Within DFT-PBEsol, a (001) film of Ni4ZnO5 (about 7 Å thick ({110} on the underlying cubic axes), with Fe for the outermost Ni) is found to have an E_vac − E_F of 4.13 eV.